Simulation summary

amorphous InGaZnO4, O atom (neighbours Ga at 1.79 Å (which has 3 O), In at 2.08 Å (5 O), In at 2.21 Å (6 O); 2.58 Å from the defect) at an O vacancy (charge +1; the missing O was bonded to 1 In, 1 Ga and 1 Zn; nearest metals Ga at 1.8 Å, In at 2.1 Å, Zn at 2.7 Å, Zn at 3.0 Å and Ga at 3.4 Å) / r²SCAN (remark: a learned potential made the glass; this form is never the stable one in HSE06) / s-projected atomic spin population (PAW sphere) 0.007 electrons / spin-up minus spin-down p occupancy of the atom's PAW sphere 0.078 electrons